Calculated properties

WMoGeSi₃ [No. 38], (010) facet, 4.6 Å film by DFT-PBEsol → surface energy 2.28 J/m2
In₂AlSb₂As [No. 156], (11-20) facet, 4.4 Å film by DFT-PBEsol → surface energy 0.44 J/m2